Simulation summary

According to HSE06 on r2SCAN geometries, an In atom (bonded to 5 O; 2.78 Å from the defect) at interstitial H (charge +1; as a hydroxyl; nearest metals Ga at 2.4 Å, Ga at 2.6 Å, In at 2.7 Å, In at 2.8 Å and In at 2.8 Å) in amorphous form of InGaZnO4 (remark: such values missed their lab check, which had only other elements; a learned potential made the glass) has a ¹¹⁵In NQCC (C_Q) of 277 MHz. At the HSE06 on r2SCAN geometries level, an In atom (bonded to 5 O at 2.07 to 2.32 Å) in non-crystalline In-Zn oxide of metal composition In:Zn = 1:1 (non-defective cell, melt-quench realization 3) (remark: such values missed their lab check, which had only other elements; a learned potential made the glass) shows a ¹¹⁵In NQCC (C_Q) of 195 MHz. At the r2SCAN with semicore states level, an In atom (bonded to 5 O at 2.04 to 2.30 Å) in a-InGaZnO (In:Ga:Zn = 10:1:1) (non-defective cell, melt-quench realization 4) (remark: such values missed their lab check, which had only other elements; a learned potential made the glass) shows a ¹¹⁵In NQCC (C_Q) of -365 MHz. According to LAK on r2SCAN geometries, an In atom (bonded to 4 O; to 6 O without the defect; 2.47 Å from the defect) at an O vacancy (charge 0; the missing O was bonded to 4 In; nearest metals In at 1.7 Å, In at 1.8 Å, In at 2.5 Å, Zn at 2.9 Å and In at 2.9 Å) in amorphous In-Zn oxide (In:Zn = 1:2) (remark: such values missed their lab check, which had only other elements; a learned potential made the glass; includes a lasting rearrangement of the glass) has a ¹¹⁵In NQCC (C_Q) of -265 MHz. At the r²SCAN level, an In atom (bonded to 5 O at 2.07 to 2.33 Å) in amorphous In-Ga-Zn oxide (In:Ga:Zn = 4:1:1) (defect-free, quenched sample 2) (remark: such values missed their lab check, which had only other elements; a learned potential made the glass) shows a ¹¹⁵In NQCC (C_Q) of -275 MHz and a ηQ of 0.32. At the LAK on r2SCAN geometries level, an In atom (bonded to 6 O at 2.12 to 2.36 Å) in amorphous form of In2O3 (non-defective cell, melt-quench realization 4) (remark: such values missed their lab check, which had only other elements; a learned potential made the glass) shows a ¹¹⁵In NQCC (C_Q) of 198 MHz. According to r²SCAN, an In atom (bonded to 6 O; 3.67 Å from the defect) at an O vacancy holding two H (charge 0; as two H on metals; the missing O was bonded to 3 In and 1 Zn; nearest metals In at 2.0 Å, In at 2.5 Å, Zn at 2.5 Å, In at 2.7 Å and In at 2.8 Å) in a-InGaZnO (In:Ga:Zn = 5:1:3) (remark: such values missed their lab check, which had only other elements; a learned potential made the glass; includes a lasting rearrangement of the glass) has a ¹¹⁵In NQCC (C_Q) of -106 MHz and a ηQ of 0.77. According to HSE06 on r2SCAN geometries, an In atom (bonded to 4 O and 1 H; to 5 O without the defect; 1.92 Å from the defect) at an O vacancy holding one H (charge -1; as H on metal; the missing O was bonded to 3 In and 1 Zn; nearest metals Zn at 1.8 Å, In at 2.2 Å, In at 2.7 Å, In at 2.8 Å and In at 3.4 Å) in a-InGaZnO (In:Ga:Zn = 2:1:1) (remark: such values missed their lab check, which had only other elements; a learned potential made the glass; it may ionize in a larger cell; metals trap two of the electrons, and in HSE06 such forms are almost never as stable as charge +1) has a ¹¹⁵In NQCC (C_Q) of -184 MHz. At the r²SCAN level, an In atom (bonded to 5 O; 3.63 Å from the defect) at interstitial H (charge -1; as a hydroxyl; nearest metals Ga at 2.5 Å, Zn at 2.8 Å, In at 2.9 Å, Ga at 3.0 Å and Zn at 3.3 Å) in a-InGaZnO (In:Ga:Zn = 1:1:2) (remark: such values missed their lab check, which had only other elements; a learned potential made the glass; metals trap two of the electrons, and in HSE06 such forms are almost never as stable as charge +1; includes a lasting rearrangement of the glass) shows a ¹¹⁵In NQCC (C_Q) of 369 MHz and a ηQ of 0.33. At the r2SCAN with semicore states level, an In atom (bonded to 6 O at 2.05 to 2.36 Å) in a-InGaZnO (In:Ga:Zn = 3:1:2) (non-defective cell, melt-quench realization 2) (remark: such values missed their lab check, which had only other elements; a learned potential made the glass) shows a ¹¹⁵In NQCC (C_Q) of -239 MHz. According to LAK on r2SCAN geometries, an In atom (bonded to 6 O at 2.12 to 2.25 Å) in non-crystalline In-Ga oxide of metal composition In:Ga = 3:1 (non-defective cell, melt-quench realization 4) (remark: such values missed their lab check, which had only other elements; a learned potential made the glass) has a ¹¹⁵In NQCC (C_Q) of 172 MHz.